DFT results

| Compound | Symmetry | Case | Theory | Remark | Energy of substitution [eV] |
|---|---|---|---|---|---|
| Ru3CoRh2Al6 | Cmmm, no. 65 | Ni-on-Co substitution (Ni_Co), site fraction 1/4 | HSE06 | - | -0.85 |
| La3Cu2Zn7 | C2/m, no. 12 | Ni-on-Cu substitution (Ni_Cu), site fraction 1/6 | MACE-MPA-0 (machine-learned potential) | - | -0.12 |
| 2H-WTe2 | P63/mmc | Ce substituting for W, 1 in 8 | r2SCAN | doubtful: it includes the strain energy of another functional's geometry | -1.05 |
| NaAg3S2 | Fd-3m, no. 227 | Cu-on-Ag substitution (Cu_Ag), site fraction 1/12 | BLYP | doubtful: it includes the strain energy of another functional's geometry | -0.19 |